Simulation summary

DFT (r2SCAN) predicts that tetragonal Ag2Pt2Ni in I4/mmm has a shear modulus of 57 GPa and a Young's modulus of 155 GPa.

G0W0 from r2SCAN predicts that monoclinic HfMgRb2S4 in P2/c has a theoretical band gap by G0W0 of 3.69 eV.

DFT (r2SCAN) gives monoclinic AlTa3Si5 in C2 a shear modulus of 144 GPa and a Young's modulus of 344 GPa.

DFT (r2SCAN) predicts that Ga2Ge2O7 in P2/m has an energy of formation of -1.93 eV per atom.

hybrid DFT (HSE06) gives trigonal ZnMgGeSeBrCl3 in P3m1 a theoretical least direct gap of 3.22 eV and a theoretical band gap with spin-orbit coupling of 2.87 eV.

r2SCAN+U gives triclinic ZnFe2Se4O16 in P-1 a shear modulus of 19 GPa and a Young's modulus of 48 GPa.

hybrid DFT (HSE06) gives monoclinic TaZnLaSrO6 in P21 an energy of formation of -2.93 eV per atom.

DFT (r2SCAN) gives orthorhombic AlNdCaO4 in Pnma a density of 4.47 g/cm³ and an energy above competing phases of 34 meV/atom. Experimentally, AlNdCaO4 (K2NiF4 type, I4/mmm) has a density of 5.52 g/cm³.

r2SCAN+rVV10 gives tetragonal BiLa2N in P4/nmm a net moment of 0.00 μB per atom.

G0W0 from r2SCAN predicts that orthorhombic Mg2Ba8Li6NF23 in Immm has a theoretical band gap by G0W0 of 5.18 eV.

DFT (r2SCAN) predicts that orthorhombic ZnIrZr in Cmcm has a net moment of 0.00 μB per atom.

r2SCAN+rVV10 predicts that tetragonal Mn3BaKAs3 in P4/nmm has a volume of 23.3 Å³ per atom.

DFT (r2SCAN) gives a tetragonal PtMo5Ge2(101) slab in I4/mcm a work function of 4.59 eV.

r2SCAN+U ΔSCF, scaled to measurement gives monoclinic Al9Gd6SiO23N in C2 an estimated energy of Ce³⁺'s lowest 4f-5d absorption of 1.89 eV.

DFT (r2SCAN) gives orthorhombic SiB2O5 in Pna21 a bulk modulus of 18 GPa.

DD-r2SCANH with spin-orbit coupling gives cubic Cu3NbPo4 in P-43m a theoretical band gap of 1.03 eV.

DFT (r2SCAN) gives a rhombohedral BaSrC2N4(10-14) slab in R-3m a surface energy of 0.30 J/m².

DFT (r2SCAN) predicts that a monoclinic CuRh4MnSr4(001) slab in P2/m has a surface energy of 0.27 J/m².

evGW0 predicts that orthorhombic LiSb3O8 in Immm has a theoretical band gap of 3.25 eV.

DFT-LDA predicts that a cubic Ta2Sc6C7(311) slab in Fm-3m has a surface energy of 2.22 J/m².

r2SCAN+U predicts that SrNiO3 in P63cm has a volume of 12.0 Å³ per atom.

DFT (r2SCAN) predicts that monoclinic Hf6ScN9 in C2/m has an energy of formation of -1.89 eV per atom.

DFT (r2SCAN) predicts that a tetragonal CuLaSb2(101) slab in I4/mmm has a work function of 4.35 eV.

DFT (PBEsol) predicts that hexagonal NiFeSb in P-62m has a shear modulus of 44 GPa and a Young's modulus of 109 GPa.

r2SCAN+rVV10 predicts that orthorhombic NiCu2Ge in Pmmn has a net moment of 0.00 μB per atom.

DFT (r2SCAN) predicts that the (221) surface plane of orthorhombic dinickel boride (Ni2B) in Cmce (spin polarisation off) has a work function of 5.17 eV.

r2SCAN+rVV10 gives tetragonal V2TaCs4PN8 in I-42d a net moment of 0.00 μB per atom.

DFT (r2SCAN) gives a trigonal AuVTaC(0001) slab in P-3m1 a work function of 4.21 eV.

DFT (r2SCAN) gives the (110) surface of NaGaO2 in Pna21 (remark: may be polar) a surface energy of 1.28 J/m².

the study of doping limits (r2SCAN, against HSE06's band edges) gives orthorhombic SnCd8Si3O16 in C222 a n-type doping limit below the conduction-band bottom of -0.94 eV.

DFT (r2SCAN) gives a neutral missing Ga atom in trigonal Al5GaO9 in P3c1 (Ga-rich) a defect formation energy of 9.81 eV.

DFT (r2SCAN) predicts that ZrO2 in P42/nmc has a mean surface energy of the equilibrium shape of 1.28 J/m², a flatness of the equilibrium shape of 1.08, an elongation of the equilibrium shape of 1, a sphericity of the equilibrium shape of 0.90 and a formation energy of a 5 nm particle of -3.594 eV per atom. In the lab, ZrO2 (tetragonal, P42/nmc) shows a mean surface energy of 0.9 J/m² (powder, nanostructure, surface enthalpy, nanocrystalline, area from XRD crystallite size, oxide melt solution calorimetry).